Computed values

RuO4(ads) → RuO3(ads) + O(ads) on Ru(0001) at an O precoverage of 5.9 nm⁻², surface cell area 1.02 nm² by r²SCAN+rVV10//rev-vdW-DF2 (remark: the same calculation in rev-vdW-DF2 missed its lab check on clean surfaces' barriers; a bond is so stretched that an adsorbate may be little more than its pieces; an adsorbed state may be short-lived; a ligand has nearly left the adsorbed molecule; no saddle was found on the path) → energy of the proposed path's top above the adsorbed reactant 0.01 eV
*SiH3Br → *SiH3 + *Br over Mo(111) by r²SCAN+rVV10//rev-vdW-DF2 (remark: the same calculation in rev-vdW-DF2 missed its lab check; it probably has a faster way to split; no saddle was found on the path) → energy of the proposed path's top above the adsorbed reactant 0.01 eV, energy of the proposed path's top relative to the gas-phase reactant -2.32 eV
the reaction Ir(cyclo[C(CHCH3)CHCHCHCH])(chd)* → Ir(chd)* + cyclo[C(CHCH3)CHCHCHCH]* on Ir(211), chd: 1,3-cyclohexadiene by optB88-vdW//rev-vdW-DF2 (remark: the same calculation in rev-vdW-DF2 missed its lab check; an earlier saddle may be higher; no saddle, and the path may rise further) → energy of the proposed path's top above the adsorbed reactant 0.30 eV
surface reaction Al(C2H5)3_ads → Al(C2H5)2_ads + C2H5_ads at the Al/Ir-terminated (110) surface of IrAl by optB88-vdW//rev-vdW-DF2 (remark: the same calculation in rev-vdW-DF2 missed its lab check; a bond is so stretched that an adsorbate may be little more than its pieces; it probably has a faster way to split; no saddle, as the path falls straight to the products; the top lies below the separated reactants or products) → energy of the proposed path's top above the adsorbed reactant -0.04 eV